| crystal | symmetry | theory | ⟨d⟩ from the Sr site to its 6 NNs [angstrom] |
|---|---|---|---|
| SrP4 | P21/c | HSE06 | 3.133 |
| monoclinic Rb2SrCd2O4 | #12 | r²SCAN | 2.564 |
| monoclinic SrBi2O4 | #12 | r²SCAN | 2.516 |
| SrPb2Br5Cl | Cm | r²SCAN | 3.036 |